DFT results

orthorhombic Pb3TiO5 (Pmmn)
functional: DFT-r2SCAN
energy of formation: -1.96 eV per atom

tetragonal CdIn2SiAs4 (I-42m), (110) face
functional: r2SCAN+rVV10
surface energy: 0.74 J/m²

monoclinic Ta2V3C4 (C2/m), arsenic dissolved at low concentration
functional: DFT (LDA)
heat of solution of As on C's site: 1.94 eV
heat of solution of As on C's site at saturation: 3.06 eV
change of volume by one atom of As on C's site: 11.4 Å³

orthorhombic NbFeP (Pnma), (101) face, no spin
functional: DFT-r2SCAN
surface energy: 2.63 J/m²

TiIrO4 (Cmmm)
functional: DFT-r2SCAN
elongation of the equilibrium shape: 1.14
flatness of the equilibrium shape: 1.42
share of the equilibrium shape on its main form of face: 35 %
mean surface energy of the equilibrium shape: 1.391 J/m²
formation energy of a 5 nm particle: -1.942 eV per atom
sphericity of the equilibrium shape: 0.89

UOs2 (P63/mmc)
functional: DFT-r2SCAN
energy of formation: -0.15 eV per atom

monoclinic Na2PbNiO4 (P2/m)
functional: DFT-r2SCAN
volume: 11.9 Å³ per atom

tetragonal TiZn2Al (P4/mmm), (100) face
functional: DFT-r2SCAN
surface energy: 2.00 J/m²

monoclinic BiSc3S6 (P2_1/m), (20-1) face
functional: band alignment in G0W0 (on r2SCAN's bands)
remark: about 0.8 eV more on a face of like energy
ionisation energy by G0W0: 6.51 eV
barrier for holes from silicon by G0W0 at the most stable face: 0.58 eV

half-Heusler LiInSn (F-43m), no spin
functional: r2SCAN+rVV10
density: 5.32 g/cm³
cohesive energy: 2.86 eV/atom
states at Fermi level: 0.016 per eV per atom

KNaGdNbO5 (P4/nmm), (101) surface
functional: DFT-r2SCAN
ionization potential: 4.24 eV

6H-BaTcO3 (P63/mmc)
functional: r2SCAN+rVV10
energy of formation: -2.48 eV per atom

tetragonal GdFe2Si2 (I4/mmm)
functional: DFT-r2SCAN
energy of formation: -0.55 eV per atom

Mn16GeSi15O48 (P1)
functional: PBE0
computed band gap: 4.86 eV

tetragonal Zr3Tc2In (P4/mmm)
functional: r2SCAN+rVV10
energy of formation: -0.46 eV per atom

tetragonal Al2SiS (I-42d), (110) face, sites: 1
functional: RPA, on RPBE's structures
adsorption energy of CO in the RPA: -0.34 eV

monoclinic RbIn3S5 (P2/m), (101) face
functional: DFT-r2SCAN
adsorption energy of whole H2 in r2SCAN: -0.08 eV

MgZr(BO3)2 (R-3)
functional: r2SCAN+rVV10
volume: 9.8 Å³ per atom

rhombohedral InSbSe (R-3m)
functional: optB86b-vdW
barrier to sliding: 1.38 meV/Å²
barrier to sliding, at the harder gap if there are two: 1.38 meV/Å²

triclinic Cd7PbSi8As4P12 (P1)
functional: r2SCANh
energy of formation: -0.22 eV per atom

monoclinic CaLaAl3O7 (P2_1)
functional: DFT-HSE06
computed least direct gap: 6.18 eV
computed band gap with spin-orbit coupling: 6.00 eV

Sm2Co5Ga2 (R-3m), (11-23) surface
functional: DFT-r2SCAN
surface energy: 1.62 J/m²

α-bismuth tetratitanate
functional: HSE06 with spin-orbit coupling where it matters, over all directions
mean electron mass: 1.81 electron masses

tetragonal TbO(NO3) (P-42_1m)
functional: r2SCAN+rVV10
remark: 4f levels left out
computed band gap: 3.75 eV